First-principles data

crystal  case  functional  remark  result
amorphous form of Ga2O3  O atom (bonded to 3 Ga; 2.63 Å from the defect) at interstitial H (charge -1; as H on metal; nearest metals Ga at 1.6 Å, Ga at 2.1 Å, Ga at 2.8 Å, Ga at 2.8 Å and Ga at 3.5 Å)  r2SCAN  not checked against measurements; a learned potential made the glass; usually not the lowest form at this charge; without the cell's charged background, about 0.2 eV higher per unit of positive charge; with the core hole its sign may differ  initial-state O 1s binding energy relative to the average for oxygen in the defect-free film 0.36 eV; ΔE_B(O 1s, initial state) with respect to the same site in the defect-free cell -0.30 eV
gaseous CFBrI  name: bromofluoroiodomethyl radical  ωB97M-V//ωB97X-D3(BJ)  -  IE_ad 7.78 eV
A-type La2O3  (Al(La)–V(O)) defect complex, ground-state structure at each charge state q  HSE06  not checked against measurements  lowest principal elastic dipole moment at charge 0 (positive sign: defect expands the lattice) -7.4 eV; second-largest principal component of the elastic dipole tensor for charge state 0 (positive if the defect expands the lattice) -6.5 eV; largest principal value of the elastic dipole tensor in charge state 0 (positive for lattice expansion) 3.4 eV
formation of cyclo[C(CHC)CCCHCH]* and H* from cyclo[C(CHC)CCHCHCH]* on the Ir(111) facet  -  RPBE//rev-vdW-DF2  -  activation barrier relative to the adsorbed reactant 0.84 eV
amorphous In-Zn oxide (In:Zn = 5:1)  O atom (bonded to 4 In; 3.26 Å from the defect) at an O vacancy (charge +2; the missing O was bonded to 4 In; nearest metals In at 2.1 Å, In at 2.2 Å, In at 2.3 Å, In at 2.3 Å and In at 3.4 Å)  LAK on r2SCAN geometries  such values missed their lab check; a learned potential made the glass; includes a lasting rearrangement of the glass  ¹⁷O quadrupole coupling C_Q (eQV_zz/h) 1.59 MHz
bare W(110)  reaction [CH2O]* + Mo(NtBu)2(NMe2)2 → NMe2* + [CH2O]Mo(NtBu)2(NMe2)* (Mo(NtBu)2(NMe2)2 = bis(tert-butylimido)bis(dimethylamido)molybdenum) at a full inhibitor layer of trimethoxy(propyl)silane (bound by Si(nPr)(OMe)3 → SiC5H13O2* + CH2O* + ½ H2; 2.0 per nm²), 1.48 nm² cell  r2SCAN+rVV10  an unconfirmed saddle  interatomic distance between the reacting molybdenum and oxygen atoms at the transition state 2.17 Å; interatomic distance between the reacting molybdenum and nitrogen atoms at the transition state 3.07 Å; interatomic distance between the reacting nitrogen and tungsten atoms at the transition state 2.13 Å
the aqueous cleavage of the Ga-O bond of Ga(OH)2(H2O)-OZn(OH)(H2O)2 (a cluster model of an oxide of In, Ga, Zn or Sn, such as IGZO or ITO) by oxalic acid  3 further explicit waters, etchant at 1 mol/L, a path on which the metal first binds the new group  r2SCAN-D4/SMD//B3LYP-D4  this method missed its lab check; includes the metal's uptake of water; the metal may hold too few waters; forms with a further bridge, which can be much lower, were left out  complexation free energy at 25 °C (reactant complex minus separated reactants) -49.7 kJ mol⁻¹; Gibbs free energy at 25 °C of intermediate Int1 (after the metal binds a new ligand other than water, before bond cleavage) referenced to the infinitely separated reactants -54.5 kJ mol⁻¹; G(INT2) − G(separated reactants) at 25 °C (bond intact, new non-aqua ligand on the metal) -74.5 kJ mol⁻¹; third-intermediate free energy relative to infinitely separated reactants (non-water ligand added to the metal, bond still intact, T = 25 °C) -51.8 kJ mol⁻¹; Gibbs energy ΔG of the post-reactive complex relative to the reactants at infinite separation (25 °C) -53.0 kJ mol⁻¹
GaN  (O(N)–V(N)) defect complex, in the lowest-lying minimum on its diffusion path  HSE06  the pair may not be bound; a rival form or path lies close; not checked against measurements  lowest principal value of the elastic dipole tensor for q = +2, E_F = E_VBM (positive = expansive) -2.8 eV; elastic dipole tensor, middle principal component, q = +2, E_F at VBM, positive if the defect expands the lattice 1.4 eV; highest principal component of the elastic dipole tensor, P_max (charge state +2, Fermi level at the valence band maximum, positive for expansion of the host) 2.2 eV